Simulation summary

S substituting for Si at the coincidence interface of tetragonal MoSi2(110) with β-Si3N4(0001), one solute atom per 0.53 nm², matched at 3:1 surface cells, rotated by 29.9°, Si3N4 strained by 3.1% and 2.8%; r²SCAN (remark: not checked against measurements; an idealized interface, with no sites tried inside the Si3N4); impurity segregation energy at the most favourable site with respect to a substitutional lattice site in bulk MoSi₂ (negative = exothermic) -2.04 eV
MoSi₂ (C11b) (211) twin boundary with Ta on Si sites, substituting on the most open Si site, one solute atom per 0.85 nm²; r²SCAN (remark: not checked against measurements); E_seg relative to a substitutional site in bulk MoSi₂ (negative if bound) -2.73 eV
C substituting for Si at the coincidence interface of tetragonal MoSi₂(110) with O-terminated α-quartz SiO₂(0001), one solute atom per 1.59 nm², matched at 9:7 surface cells, rotated by 19°, SiO2 strained by 4.4% and 4%; GGA-PBEsol (remark: not checked against measurements; an idealized interface, with no sites tried inside the SiO2; the partner has distorted; the solute relaxes over 1 Å off that site); impurity segregation energy at the most favourable site with respect to a substitutional lattice site in bulk MoSi₂ (negative = exothermic) -2.01 eV
Ta in place of Si at the MoSi₂(110) (tetragonal) / TiN(111) (Ti-terminated) coincidence interface, substituting on the most open Si site, one solute atom per 0.71 nm², matched at 4:9 surface cells, rotated by 0.1°, TiN strained by 0.9% and 0.6%; r²SCAN (remark: not checked against measurements; an idealized interface, with no sites tried inside the TiN); E_seg relative to a substitutional site in bulk MoSi₂ (negative if bound) -1.01 eV
phosphorus on Si sites in the tetragonal MoSi₂(110) / Ta-terminated WC-type TaN(0001) coincidence interface, one solute atom per 0.71 nm², matched at 4:9 surface cells, rotated by 0.1°, TaN strained by 2.8% and 2.5%; r²SCAN (remark: not checked against measurements; an idealized interface, with no sites tried inside the TaN); impurity segregation energy at the most favourable site with respect to a substitutional lattice site in bulk MoSi₂ (negative = exothermic) -0.43 eV
Si-on-Mo substitution at the tetragonal-MoSi₂(110)/Ru(0001) coincidence interface, substituting on the most compressed Mo site, one antisite atom per 1.24 nm², matched at 7:19 surface cells, rotated by 4.2°, Ru strained by 1.6% and 1.3%; r²SCAN (remark: not checked against measurements; an idealized interface, with no sites tried inside the Ru; a lower structure may exist; a lower, rearranged form isn't counted); E_seg relative to a substitutional site in bulk MoSi₂ (negative if bound) -2.99 eV
Al-on-Si substitution at the tetragonal-MoSi₂(110)/Ti(0001) coincidence interface, substituting for Si 1.0 Å from the interface plane, one solute atom per 0.71 nm², matched at 4:9 surface cells, rotated by 0.1°, Ti strained by 2.8% and 2.5%; r²SCAN (remark: not checked against measurements; an idealized interface, with no sites tried inside the Ti; a lower structure may exist); E_seg relative to a substitutional site in bulk MoSi₂ (negative if bound) 0.29 eV
Cu substituting for Si at the coincidence interface of tetragonal MoSi2(110) with bcc Ta(110), substituting on the most compressed Si site, one solute atom per 1.06 nm², matched at 3:7 surface cells, rotated by 24.7°, Ta strained by 1.4% and -3.1%; r²SCAN (remark: not checked against measurements; an idealized interface, with no sites tried inside the Ta); E_seg relative to a substitutional site in bulk MoSi₂ (negative if bound) 0.30 eV